Simulation summary

| crystal | case | functional | remark | result |
|---|---|---|---|---|
| Hf(NEtMe)4 adsorbed on bare GaAs(110) | not dissociated, surface concentration 0.55E14 cm-2 | RPBE-D3//r2SCAN+rVV10 | the same calculation in r2SCAN+rVV10 missed its lab check | binding energy to the surface (negative if bound) -1.31 eV |
| CH$_{3}$I–NiSi(010) adsorption system (nickel/silicon surface termination, Miller indices in the b < a < c setting) | - | RPBE//rev-vdW-DF2 | the same calculation in rev-vdW-DF2 missed its lab check | ΔE$_{ads}$ (negative for stable adsorption) -0.02 eV; E$_{f}$ [CH$_{4}$(g)/HI(g)/H$_{2}$(g) reference] 0.71 eV |
| Ru(hfac)2(CO)2 adsorbed on Ru(0001) precovered with 3.8 NH per nm² | 1.59 nm² cell, hfac: hexafluoroacetylacetonate | r2SCAN+rVV10//rev-vdW-DF2 | the same calculation in rev-vdW-DF2 missed its lab check on clean surfaces | ΔE$_{ads}$ (negative for stable adsorption) -3.67 eV; coverage-induced change in adsorption energy from the clean surface (positive if weaker) 0.79 eV |
| Co(acac)3 adsorbed on Si-terminated CoSi2(111) precovered with 2.0 N(CH3)2 per nm² | 1.49 nm² cell, acac: acetylacetonate | RPBE//rev-vdW-DF2 | the same calculation in rev-vdW-DF2 missed its lab check on clean surfaces | ΔE$_{ads}$ (negative for stable adsorption) 0.54 eV |
| CH$_{3}$CH(CH$_{3}$)OH on EtCp-precovered Rh(111) (1.9 EtCp/nm²) | in-plane cell area 1.57 nm² | r2SCAN+rVV10//rev-vdW-DF2 | the same calculation in rev-vdW-DF2 missed its lab check on clean surfaces; the slab's lower magnetic state isn't used | ΔE$_{ads}$ (negative for stable adsorption) -0.80 eV |
| Mo(CH2CHCH2)Cp(CO)2 adsorbed on Mo(321) precovered with 10.8 H per nm² | in-plane cell area 1.67 nm² | optB88-vdW//rev-vdW-DF2 | the same calculation in rev-vdW-DF2 missed its lab check on clean surfaces; an adsorbate's ring lies on the surface, and has nearly left its metal | ΔE$_{ads}$ (negative for stable adsorption) -2.30 eV |
| Hf(NMe2)4 adsorbed on fluorinated anatase TiO2(001), with 4.7 terminal F per nm² | not dissociated, surface concentration 0.78E14 cm-2 | ωB97M-V//r2SCAN+rVV10 | not checked against measurements; the real surface's reconstruction is left out; at best metastable, as a reacted form is lower in r2SCAN+rVV10 | binding energy to the surface (negative if bound) -3.24 eV |
| Al(dmap)(CH3)2 adsorbed on Al-terminated Ni2Al3(10-11) | dmap: 1-dimethylamino-2-propoxide | RPBE//rev-vdW-DF2 | the same calculation in rev-vdW-DF2 missed its lab check | ΔE$_{ads}$ (negative for stable adsorption) -0.26 eV; formation energy E$_{f}$ with respect to solid aluminum and gaseous CH$_{4}$, H$_{2}$O, NH$_{3}$ and H$_{2}$ 5.54 eV |
| SiH$_{2}$I$_{2}$ surface species on the mixed Co–Si termination of CoSi(100) with cyclopentadienyl (Cp) preadsorbed at an areal density of 1.9 nm⁻² | in-plane cell area 1.56 nm² | optB88-vdW//rev-vdW-DF2 | the same calculation in rev-vdW-DF2 missed its lab check on clean surfaces; it may split as it lands | ΔE$_{ads}$ (negative for stable adsorption) -2.46 eV |
| PH3 adsorbed on fluorinated bixbyite Y2O3(111), with 9.3 F per nm² | coverage 0.52 per nm², intact | RPBE-D3//r2SCAN+rVV10 | not checked against measurements; one of several forms of this termination | binding energy to the surface (negative if bound) -0.39 eV |
| CH$_{3}$ on Si-terminated NbSi$_{2}$(10$\bar{1}$2) with 13.7 preadsorbed Si atoms per nm² | in-plane cell area 1.53 nm² | r2SCAN+rVV10//rev-vdW-DF2 | the same calculation in rev-vdW-DF2 missed its lab check on clean surfaces; the surface itself rearranges; the layer rearranges into a higher form than its reference, and a lower one may exist; the layer has a lower arrangement that the search missed | ΔE$_{ads}$ (negative for stable adsorption) -2.85 eV; coverage-induced change in adsorption energy from the clean surface (positive if weaker) -0.33 eV |
| WF$_{6}$/α-Al$_{2}$O$_{3}$(1$\bar{1}$02) (clean surface) | not dissociated, surface concentration 0.82E14 cm-2 | r2SCAN+rVV10 | not checked against measurements; partly dissociated, with a bond stretched by over 18%; a bond of the surface opens | binding energy to the surface (negative if bound) -3.39 eV |
| MoO$_{2}$Cl$_{2}$ on hydroxylated monoclinic ZrO$_{2}$(001) with 7.5 bridging OH per nm² | not dissociated, surface concentration 0.93E14 cm-2 | RPBE-D3//r2SCAN+rVV10 | not checked against measurements; partly dissociated, with a bond stretched by over 18%; distant slab atoms move, so it may depend on the cell's size | binding energy to the surface (negative if bound) -1.34 eV |
| Hf(NMe2)4 adsorbed on bare rutile GeO2(110) | coverage 0.93 per nm², intact | ωB97M-V//r2SCAN+rVV10 | not checked against measurements; depends on the slab's thickness; at best metastable, as a reacted form is lower in r2SCAN+rVV10 | binding energy to the surface (negative if bound) -1.97 eV |
| Cu(dmap)2 adsorbed on Al-terminated θ-CuAl2(001) precovered with 2.7 CH3CH(CH2)CH3 per nm² | 1.83 nm² cell, dmap: 1-dimethylamino-2-propoxide | RPBE//rev-vdW-DF2 | the same calculation in rev-vdW-DF2 missed its lab check on clean surfaces; the surface itself rearranges; the layer rearranges into a higher form than its reference, and a lower one may exist; the search may have missed a lower arrangement of the layer | ΔE$_{ads}$ (negative for stable adsorption) 0.01 eV |
| adsorbed IrO$_{2}$ on Ir(100) | - | r2SCAN+rVV10//rev-vdW-DF2 | the same calculation in rev-vdW-DF2 missed its lab check | ΔE$_{ads}$ (negative for stable adsorption) -5.47 eV; formation energy w.r.t. Ir(s) + H$_{2}$O(g) + H$_{2}$(g) 1.39 eV |
| adsorption structure of O$_{3}$ on bare, non-hydroxylated β-Si$_{3}$N$_{4}$(10$\bar{1}$0) | not dissociated, surface concentration 0.76E14 cm-2 | HSE06-D3//r2SCAN+rVV10 | not checked against measurements; a bond of the surface opens | binding energy to the surface (negative if bound) -6.50 eV |
| Cl adatom on C-precovered, Al-terminated Al$_{3}$Ti(110) (10.7 C/nm²) | in-plane cell area 1.4 nm² | rev-vdW-DF2 | this method missed its lab check on clean surfaces; the surface itself rearranges; the layer rearranges into a lower form than its reference; the layer has a lower arrangement that the search missed; may include a further rebuilding of the surface | ΔE$_{ads}$ (negative for stable adsorption) -4.76 eV |
| atomic Cl adsorbed on Si-terminated C54-TiSi2(111) precovered with 10.3 CH3 per nm² | in-plane cell area 1.36 nm² | optB88-vdW//rev-vdW-DF2 | the same calculation in rev-vdW-DF2 missed its lab check on clean surfaces; the surface itself rearranges; the layer rearranges into a higher form than its reference, and a lower one may exist; an adsorbed state may be short-lived; the layer has a lower arrangement that the search missed; may include a further rebuilding of the surface | ΔE$_{ads}$ (negative for stable adsorption) -3.08 eV |
| SiH$_{2}$Cl$_{2}$ on Si-terminated tetragonal WSi$_{2}$(112) with 14.5 preadsorbed Si atoms/nm² | in-plane cell area 1.24 nm² | RPBE//rev-vdW-DF2 | the same calculation in rev-vdW-DF2 missed its lab check on clean surfaces; the surface itself rearranges; the layer rearranges into a lower form than its reference; an adsorbed state may be short-lived; the search may have missed a lower arrangement of the layer | ΔE$_{ads}$ (negative for stable adsorption) -0.02 eV; coverage-induced change in adsorption energy from the clean surface (positive if weaker) -0.19 eV |
| CH3 adsorbed on Si-terminated NiSi2(111) precovered with 5.2 CH3 per nm² | in-plane cell area 1.15 nm² | r2SCAN+rVV10//rev-vdW-DF2 | the same calculation in rev-vdW-DF2 missed its lab check on clean surfaces | ΔE$_{ads}$ (negative for stable adsorption) -2.40 eV; coverage-induced change in adsorption energy from the clean surface (positive if weaker) 0.31 eV |
| acetylacetone (enol) adsorbed on fluorinated hexagonal La2O3(0001), with 15.0 F per nm² | not dissociated, surface concentration 0.83E14 cm-2 | r2SCAN+rVV10 in VASP | not checked against measurements; one of several forms of this termination; the surface is metastable, as it has a lower form | binding energy to the surface (negative if bound) -1.25 eV |
| NH2 adsorbed on GaN(0001), with three F for every four top Ga atoms | coverage 0.95 per nm², intact | RPBE-D3//r2SCAN+rVV10 | not checked against measurements; the slab has an unscreened polarization field; a bond of the surface opens | binding energy to the surface (negative if bound) -1.81 eV |
| CH$_{3}$OH* on Al-terminated NiAl(100) | - | optB88-vdW//rev-vdW-DF2 | the same calculation in rev-vdW-DF2 missed its lab check | ΔE$_{ads}$ (negative for stable adsorption) -1.06 eV; E$_{f}$ [CH$_{4}$(g)/H$_{2}$O(g)/H$_{2}$(g) reference] 0.09 eV |